{"formula": "BaSrRh2In4", "sg": "Amm2", "xc": "r2SCAN", "CIE L*": 76, "CIELAB red-green coordinate a*": 1, "b* coordinate in CIELAB colour space": 6, "metric chroma C*_ab": 6}
{"formula": "MgCu2Zn2", "sg": "R-3m", "xc": "r2SCAN", "CIE L*": 81, "CIELAB red-green coordinate a*": -2, "b* coordinate in CIELAB colour space": -2, "metric chroma C*_ab": 3}
{"formula": "NbNi6Te2", "sg": "I4mm", "xc": "r2SCAN", "CIE L*": 80, "CIELAB red-green coordinate a*": 2, "b* coordinate in CIELAB colour space": 3, "metric chroma C*_ab": 3}
{"formula": "V6MnSi", "sg": "Pm-3", "xc": "r2SCAN", "CIE L*": 83, "CIELAB red-green coordinate a*": -1, "b* coordinate in CIELAB colour space": 5, "metric chroma C*_ab": 5}
{"formula": "Sc4SiTe2Se", "sg": "P2/m", "xc": "r2SCAN", "CIE L*": 66, "CIELAB red-green coordinate a*": 3, "b* coordinate in CIELAB colour space": 6, "metric chroma C*_ab": 7}
{"formula": "Th2OsI2", "sg": "R-3m", "xc": "r2SCAN+rVV10", "CIE L*": 66, "CIELAB red-green coordinate a*": -1, "b* coordinate in CIELAB colour space": -4, "metric chroma C*_ab": 4}
{"formula": "TiIrSi", "sg": "P-62m", "xc": "r2SCAN", "CIE L*": 76, "CIELAB red-green coordinate a*": 2, "b* coordinate in CIELAB colour space": 4, "metric chroma C*_ab": 4}
{"formula": "Ni8GaAs2", "sg": "C2/m", "xc": "r2SCAN", "CIE L*": 80, "CIELAB red-green coordinate a*": 0.00, "b* coordinate in CIELAB colour space": 7, "metric chroma C*_ab": 7}